Simulation summary

* Ge3Si3C (space group Cm), -1% uniaxial strain along [001]: PET-MAD-S 1.6 (machine-learned potential) volume per atom 17.9 Å^3/atom
* Hg2SSe (space group R3m): SCAN volume per atom 27.4 Å^3/atom